When the neutral point defect Inᵢ in ScInAlAs₃ in P3m1 (simulation box of 24 atoms) is calculated with r²SCAN, the mean density of states in a window of roughly ±0.4 eV centred on EF is 0.265 states/eV per atom.